Calculated properties

| Crystal | Symmetry | observed | Method | Remark | Result |
|---|---|---|---|---|---|
| rocksalt LuN | - | band gap 1.55 eV (rock-salt) | G0W0 with the Wannier-Mott model (from r2SCAN) | with the Wannier-Mott model standing in for that equation, estimated for the indirect exciton, with the direct one at 1.50 eV | computed Eg^opt (G0W0+BSE) 0.78 eV |
| YInCl4 | P2/c | - | G0W0 with the Bethe-Salpeter equation (from r2SCAN) | estimated for the indirect exciton, with the direct one at 5.05 eV | computed Eg^opt (G0W0+BSE) 4.91 eV |
| Cs2ScBr5 | Cmcm | - | G0W0 with the Bethe-Salpeter equation (from r2SCAN) | - | computed Eg^opt (G0W0+BSE) 4.52 eV; G0W0-BSE energy of the first direct exciton 4.56 eV; computed binding energy of the exciton associated with the optical gap 1.39 eV |
| Cs2ThCl6 | P-3m1 | - | G0W0 with the Bethe-Salpeter equation (from r2SCAN) | - | computed Eg^opt (G0W0+BSE) 6.41 eV; G0W0-BSE energy of the first direct exciton 6.41 eV; computed binding energy of the exciton associated with the optical gap 1.50 eV |
| K3Tb(PO4)2 | P21/m | - | G0W0 with the Bethe-Salpeter equation (from r2SCAN) | 4f levels left out | computed Eg^opt (G0W0+BSE) 7.61 eV; G0W0-BSE energy of the first direct exciton 7.67 eV; computed binding energy of the exciton associated with the optical gap 0.94 eV |
| NaSH | R3m | - | G0W0 with the Bethe-Salpeter equation (from r2SCAN) | - | computed Eg^opt (G0W0+BSE) 5.24 eV; G0W0-BSE energy of the first direct exciton 5.24 eV; computed binding energy of the exciton associated with the optical gap 0.56 eV |